Calculated properties

Within GGA-PBEsol, monoclinic NiCo5Ir (Cm) is found to have a density of states within about 0.4 eV of the Fermi level of 1.252 states/eV per atom, a spin polarisation near the Fermi level of -47.58 % and a largest spin moment on one atom of 1.669 μB.
Within GGA-PBEsol, the (11-20) surface of Ru2IrCo4 (R3m) (5.2 Å film) is found to have a mean distance to the nearest neighbour of 2.377 Å, a distance between the film's outermost nuclei of 3.797 Å and a shortest distance between two atoms of 2.307 Å.
trigonal Nb2ZrCN2 (10-10) (P-3m1) (5.5 Å thick) was studied in GGA-PBEsol, where its surface energy equals 2.72 J/m².
Within HSE, monoclinic Ag2CaBa2S4 (010) (C2/m) (4.0 Å thick) is found to have a calculated band gap of 2.69 eV.
monoclinic ordered HgSe0.2Te0.8 (010) (Cm) (4.6 Å thick) was studied in GGA-PBEsol, where its surface energy equals 0.13 J/m².
A neutral sulfur-on-arsenic antisite in a sheet of MnAsS4 (36-site supercell, all Δμ = 0 relative to the elemental phases) was studied in GGA-PBEsol, where its formation energy equals 1.23 eV.
Ta (Im-3m) was studied in r²SCAN, where its Poisson's ratio (Hill average) equals 0.358, its longitudinal speed of sound in a polycrystal equals 4.147 km/s, its transverse speed of sound in a polycrystal equals 1.953 km/s and its elastic Debye temperature equals 249.2 K. Experiment gives it a Poisson's ratio of 0.342 (bcc, 298 K), a longitudinal speed of sound of 4100 m/s, or 4.1 km/s (bcc), a transverse speed of sound of 2090 m/s, or 2.09 km/s (isotropic, derived from tabulated elastic moduli) and a Debye temperature of 230 K (calorimetric, low temperature).
monoclinic Bi2Ge2O7 (C2/m) was studied in GGA-PBEsol, where its hole mass (harmonic mean over directions) equals 1.132 m_e.